## a-Zr$_{23.1}$Mg$_{15.4}$O$_{61.5}$
r2SCAN+rVV10 results
remark: a learned potential made the glass; this method failed its lab check; its conductivities tend to be low
κ$_{AF}$ at 100 K: 0.514 W m⁻¹ K⁻¹
κ$_{AF}$ at 150 K: 0.751 W m⁻¹ K⁻¹
κ$_{AF}$ at 200 K: 0.920 W m⁻¹ K⁻¹
κ$_{AF}$ at 250 K: 1.03 W m⁻¹ K⁻¹
κ$_{AF}$ at 400 K: 1.21 W m⁻¹ K⁻¹
κ$_{AF}$ at 500 K: 1.26 W m⁻¹ K⁻¹

## a-Pb$_{10}$Al$_{6.6}$Bi$_{4.6}$Te$_{17.3}$O$_{61.5}$
r2SCAN+rVV10 results
remark: a learned potential made the glass; this method failed its lab check; its conductivities tend to be low
κ$_{AF}$ at 600 K: 0.460 W m⁻¹ K⁻¹

## amorphous silicon-nitrogen-oxygen (81 at.% Si, 12 at.% N and 7 at.% O, ρ = 2.475 g/cm³)
r2SCAN+rVV10 results
remark: a learned potential made the glass; this method failed its lab check; its conductivities tend to be low
κ$_{AF}$ at 600 K: 0.831 W m⁻¹ K⁻¹

## amorphous Sn68Ga14Al9In9 oxide
r2SCAN+rVV10 results
remark: a learned potential made the glass; this method failed its lab check; its conductivities tend to be low
κ$_{AF}$ at 100 K: 0.427 W m⁻¹ K⁻¹
κ$_{AF}$ at 150 K: 0.579 W m⁻¹ K⁻¹
κ$_{AF}$ at 200 K: 0.687 W m⁻¹ K⁻¹
κ$_{AF}$ at 250 K: 0.764 W m⁻¹ K⁻¹
κ$_{AF}$ at 400 K: 0.887 W m⁻¹ K⁻¹
κ$_{AF}$ at 500 K: 0.924 W m⁻¹ K⁻¹

## a-Al$_{19.7}$La$_{11.8}$Y$_{5.1}$Ti$_{2.8}$O$_{60.6}$
r2SCAN+rVV10 results
remark: a learned potential made the glass; this method failed its lab check; its conductivities tend to be low
κ$_{AF}$ at 100 K: 0.406 W m⁻¹ K⁻¹
κ$_{AF}$ at 150 K: 0.574 W m⁻¹ K⁻¹
κ$_{AF}$ at 200 K: 0.696 W m⁻¹ K⁻¹
κ$_{AF}$ at 250 K: 0.783 W m⁻¹ K⁻¹
κ$_{AF}$ at 400 K: 0.925 W m⁻¹ K⁻¹
κ$_{AF}$ at 500 K: 0.969 W m⁻¹ K⁻¹

## a-Al$_{13.9}$Si$_{11.1}$Hf$_{7.5}$Zr$_{3.2}$O$_{64.3}$
r2SCAN+rVV10 results
remark: a learned potential made the glass; this method failed its lab check; its conductivities tend to be low
κ$_{AF}$ at 600 K: 1.06 W m⁻¹ K⁻¹

## amorphous Zr51Si35Hf14 oxide
r2SCAN+rVV10 results
remark: a learned potential made the glass; this method failed its lab check; its conductivities tend to be low
κ$_{AF}$ at 600 K: 0.931 W m⁻¹ K⁻¹

## amorphous Sn38In35Si27 oxide
r2SCAN+rVV10 results
remark: a learned potential made the glass; this method failed its lab check; its conductivities tend to be low
κ$_{AF}$ at 600 K: 0.761 W m⁻¹ K⁻¹

## amorphous C69Si31 at 2.896 g/cm³
r2SCAN+rVV10 results
remark: a learned potential made the glass; this method failed its lab check; its conductivities tend to be low
κ$_{AF}$ at 100 K: 0.461 W m⁻¹ K⁻¹
κ$_{AF}$ at 150 K: 0.760 W m⁻¹ K⁻¹
κ$_{AF}$ at 200 K: 0.985 W m⁻¹ K⁻¹
κ$_{AF}$ at 250 K: 1.15 W m⁻¹ K⁻¹
κ$_{AF}$ at 400 K: 1.41 W m⁻¹ K⁻¹
κ$_{AF}$ at 500 K: 1.49 W m⁻¹ K⁻¹

## amorphous germanium-tellurium-selenium (14 at.% Ge, 78 at.% Te and 8 at.% Se)
r2SCAN+rVV10 results
remark: a learned potential made the glass; this method failed its lab check; its conductivities tend to be low
κ$_{AF}$ at 100 K: 0.122 W m⁻¹ K⁻¹
κ$_{AF}$ at 150 K: 0.126 W m⁻¹ K⁻¹
κ$_{AF}$ at 200 K: 0.127 W m⁻¹ K⁻¹
κ$_{AF}$ at 250 K: 0.128 W m⁻¹ K⁻¹
κ$_{AF}$ at 400 K: 0.129 W m⁻¹ K⁻¹
κ$_{AF}$ at 500 K: 0.129 W m⁻¹ K⁻¹

## a-Al$_{29.6}$Hf$_{9.9}$O$_{53.3}$N$_{7.3}$
r2SCAN+rVV10 results
remark: a learned potential made the glass; this method failed its lab check; its conductivities tend to be low
κ$_{AF}$ at 600 K: 1.30 W m⁻¹ K⁻¹

## amorphous germanium-tellurium-selenium (20 at.% Ge, 72 at.% Te and 8 at.% Se)
r2SCAN+rVV10 results
remark: a learned potential made the glass; this method failed its lab check; its conductivities tend to be low
κ$_{AF}$ at 600 K: 0.129 W m⁻¹ K⁻¹

## amorphous germanium-silicon-tellurium-sulfur (31 at.% Ge, 9 at.% Si, 43 at.% Te and 17 at.% S)
r2SCAN+rVV10 results
remark: a learned potential made the glass; this method failed its lab check; its conductivities tend to be low
κ$_{AF}$ at 600 K: 0.141 W m⁻¹ K⁻¹

## amorphous gallium-selenium-sulfur (8 at.% Ga, 62 at.% Se and 30 at.% S)
r2SCAN+rVV10 results
remark: a learned potential made the glass; this method failed its lab check; its conductivities tend to be low
κ$_{AF}$ at 600 K: 0.141 W m⁻¹ K⁻¹

## a-La$_{16.7}$Nb$_{12.3}$Ta$_{4.3}$O$_{66.7}$
r2SCAN+rVV10 results
remark: a learned potential made the glass; this method failed its lab check; its conductivities tend to be low
κ$_{AF}$ at 100 K: 0.385 W m⁻¹ K⁻¹
κ$_{AF}$ at 150 K: 0.508 W m⁻¹ K⁻¹
κ$_{AF}$ at 200 K: 0.596 W m⁻¹ K⁻¹
κ$_{AF}$ at 250 K: 0.658 W m⁻¹ K⁻¹
κ$_{AF}$ at 400 K: 0.759 W m⁻¹ K⁻¹
κ$_{AF}$ at 500 K: 0.790 W m⁻¹ K⁻¹

## amorphous Hf58Si24La18 oxide
r2SCAN+rVV10 results
remark: a learned potential made the glass; this method failed its lab check; its conductivities tend to be low
κ$_{AF}$ at 100 K: 0.363 W m⁻¹ K⁻¹
κ$_{AF}$ at 150 K: 0.488 W m⁻¹ K⁻¹
κ$_{AF}$ at 200 K: 0.580 W m⁻¹ K⁻¹
κ$_{AF}$ at 250 K: 0.647 W m⁻¹ K⁻¹
κ$_{AF}$ at 400 K: 0.756 W m⁻¹ K⁻¹
κ$_{AF}$ at 500 K: 0.791 W m⁻¹ K⁻¹

## amorphous Sb38Ge25Te37
r2SCAN+rVV10 results
remark: a learned potential made the glass; this method failed its lab check; its conductivities tend to be low
κ$_{AF}$ at 600 K: 0.159 W m⁻¹ K⁻¹

## a-ITZO (In:Zn:Sn = 42:33:25)
r2SCAN+rVV10 results
remark: a learned potential made the glass; this method failed its lab check; its conductivities tend to be low
κ$_{AF}$ at 600 K: 0.903 W m⁻¹ K⁻¹

## amorphous arsenic-antimony-sulfur (24 at.% As, 7 at.% Sb and 69 at.% S)
r2SCAN+rVV10 results
remark: a learned potential made the glass; this method failed its lab check; its conductivities tend to be low
κ$_{AF}$ at 600 K: 0.176 W m⁻¹ K⁻¹

## a-Si$_{23.1}$Al$_{14.2}$O$_{53.3}$N$_{9.4}$
r2SCAN+rVV10 results
remark: a learned potential made the glass; the cells have voids; this method failed its lab check; its conductivities tend to be low
κ$_{AF}$ at 100 K: 0.473 W m⁻¹ K⁻¹
κ$_{AF}$ at 150 K: 0.702 W m⁻¹ K⁻¹
κ$_{AF}$ at 200 K: 0.867 W m⁻¹ K⁻¹
κ$_{AF}$ at 250 K: 0.988 W m⁻¹ K⁻¹
κ$_{AF}$ at 400 K: 1.20 W m⁻¹ K⁻¹
κ$_{AF}$ at 500 K: 1.27 W m⁻¹ K⁻¹

## amorphous germanium-tellurium-selenium-sulfur (37 at.% Ge, 30 at.% Te, 14 at.% Se and 19 at.% S)
r2SCAN+rVV10 results
remark: a learned potential made the glass; this method failed its lab check; its conductivities tend to be low
κ$_{AF}$ at 100 K: 0.129 W m⁻¹ K⁻¹
κ$_{AF}$ at 150 K: 0.137 W m⁻¹ K⁻¹
κ$_{AF}$ at 200 K: 0.141 W m⁻¹ K⁻¹
κ$_{AF}$ at 250 K: 0.142 W m⁻¹ K⁻¹
κ$_{AF}$ at 400 K: 0.144 W m⁻¹ K⁻¹
κ$_{AF}$ at 500 K: 0.145 W m⁻¹ K⁻¹

## amorphous Sn58Ge28In14 oxide
r2SCAN+rVV10 results
remark: a learned potential made the glass; this method failed its lab check; its conductivities tend to be low
κ$_{AF}$ at 100 K: 0.399 W m⁻¹ K⁻¹
κ$_{AF}$ at 150 K: 0.527 W m⁻¹ K⁻¹
κ$_{AF}$ at 200 K: 0.614 W m⁻¹ K⁻¹
κ$_{AF}$ at 250 K: 0.676 W m⁻¹ K⁻¹
κ$_{AF}$ at 400 K: 0.773 W m⁻¹ K⁻¹
κ$_{AF}$ at 500 K: 0.803 W m⁻¹ K⁻¹

## amorphous germanium-selenium-sulfur (28 at.% Ge, 20 at.% Se and 52 at.% S)
r2SCAN+rVV10 results
remark: a learned potential made the glass; this method failed its lab check; its conductivities tend to be low
κ$_{AF}$ at 600 K: 0.178 W m⁻¹ K⁻¹

## a-Ga$_{21.8}$Sn$_{15.2}$O$_{63}$
r2SCAN+rVV10 results
remark: a learned potential made the glass; this method failed its lab check; its conductivities tend to be low
κ$_{AF}$ at 600 K: 0.992 W m⁻¹ K⁻¹